The etch step (*O)3Si(OH) + HF(g) + H2O(g) → (*O)2SiF(OH) + *OH + H2O(g) (HF breaking the Si-O back bond, with H2O as the proton's relay) on a-SiO₂ slab carrying 1.4 free OH per nm² of surface (initial d(Si-O) = 1.62, 1.64, 1.64, 1.66 Å at the reacting Si, 1.66 Å bond broken, cell area 1.45 nm²) was studied in r²SCAN+rVV10 (remark: one patch of a glass that a learned potential made; one site of one small amorphous model; the surface is metastable, as it has a lower form), where its newly formed Si–F bond distance in the product state equals 1.59 Å and its newly formed O–H bond distance in the product state equals 0.96 Å.

magnesium- and titanium-codoped wurtzite Al₀.₇₅Sc₀.₂₅N, with 8.33% and 8.33% of cation sites occupied, respectively (fully relaxed, one Al₂₈Sc₁₂Ti₄Mg₄N₄₈ SQS, lowest unconstrained polarization switching pathway found for 48 f.u.) was studied in r²SCAN+rVV10, where its volume per cation site at the transition state equals 22.05 Å³, its axial ratio c/a of the saddle-point configuration equals 1.300 and its calculated band gap E_g (at the transition state) equals 1.52 eV.

the reaction HN(CH3)2* → N(CH3)2* + H* on Mo/Si-terminated tetragonal MoSi2(110) was studied in optB88-vdW//rev-vdW-DF2 (remark: not checked against measurements), where its surface reaction energy ΔE, each adsorbate in its own cell equals 0.30 eV.

interstitial O near the interface of SiO2 on Si(001) (0.4 Å into the Si from interface 1, bonded to 2 Si at charge +2, bonded to 2 Si at charge -2) was studied in HISS (remark: one site in one model; one charge is only metastable; includes a wider rearrangement of the stack; its rebonding leaves an atom further out short of a bond; the same calculation in HSE06 missed its lab check), where its E(-1/-2) − E_V, with E_V of Si equals 1.64 eV.